Computed values

| Compound | Space group | System | Functional | Electron affinity [eV] | experiment |
|---|---|---|---|---|---|
| orthorhombic GaAl<sub>2</sub>P<sub>2</sub>N (100) surface | Imm2 | 9.0 Å thick film | r2SCAN meta-GGA | 4.24 | - |
| In<sub>2</sub>SbBi | - | film with its surfaces parallel to the (11-20) planes, film thickness ~7 Å, {110}-oriented with respect to the parent cubic axes, P in place of the outermost Bi | DFT (PBE) | 4.37 | - |
| monoclinic SnGeSe<sub>4</sub> | C2/m | ultrathin sheet, layer count 2 | optB86b-vdW | 5.75 | - |
| rhombohedral Na<sub>3</sub>YCl<sub>6</sub> (11-20) surface | R-3 | 10.5 Å thick film | DFT (PBEsol) | 2.60 | - |
| thortveitite-type Mg2As2O7 | C2/m | (110) surface, 5.1 Å film | HSE06@PBE | 3.69 | - |
| LaZnSbO | - | film with its surfaces parallel to the (100) planes, roughly 8 angstroms thick, using the ordered phase's crystallographic axes | r²SCAN+D3(BJ) | 2.30 | - |
| tetragonal BSbO<sub>4</sub> (110) surface | I4<sub>1</sub>/amd | 8.9 Å thick film | DFT (PBEsol) | 6.58 | - |
| vacancy-ordered double perovskite Cs<sub>2</sub>SnCl<sub>6</sub> (110) surface | Fm-3m | 11.0 Å thick film | HSE06@PBE | 4.05 | - |
| CdCl2 | R-3m | sheet, 5 layers | PBE+D3(BJ) | 4.38 | - |
| rhombohedral CdHgS<sub>2</sub> (11-20) surface | R3m | 4.1 Å thick film | HSE06@PBE | 3.82 | - |
| 4H-SiC (10-10) surface | - | hydrogen-terminated film, 10.7 Å thick | HSE06@PBE | 2.03 | - |
| rhombohedral Si<sub>2</sub>GeSn (11-20) surface | R3m | hydrogen-terminated film, 8.2 Å thick | DFT (PBEsol) | 3.55 | - |
| wurtzite InN (11-20) surface | P6<sub>3</sub>mc | 7.1 Å thick film | DFT (PBEsol) | 4.88 | InN (P63mc): electron affinity = 5.8 eV (approximate) |
| cubic diamond (C) | - | (111) facet, hydrogen-terminated film, 8.2 Å thick | r2SCAN meta-GGA | 0.48 | - |
| In<sub>2</sub>GaSe<sub>3</sub> | - | ultrathin sheet | r2SCAN meta-GGA | 3.74 | - |
| rhombohedral CdHgSeTe (11-20) surface | R3m | 8.9 Å thick film | DFT (PBE) | 4.39 | - |